DFT results

Calculations on the (As_Si–V_O) defect complex in alpha-quartz silica (total spin moment of 0 μB in the +1 charge state and 1 μB in the 0 charge state, with a metastable structure in the 0 charge state) with HSE06 (remark: from an extrapolated curve; such values missed their lab check) yield a Franck–Condon energy EFC in final charge state 0, from the ground-state geometry of initial charge state +1 of 3.41 eV.
Calculations on Cr on Si's site in beta-Si3N4 (space group P63/m) (net spin 1 μB at charge +1 and 2 μB at charge 0) with r²SCAN (remark: from an extrapolated curve; such values missed their lab check) yield a Franck–Condon energy EFC in final charge state +1, from the ground-state geometry of initial charge state 0 of 0.55 eV and a Huang–Rhys factor for lattice relaxation after the charge-state change 0 → +1, evaluated in charge state +1 of 6.5.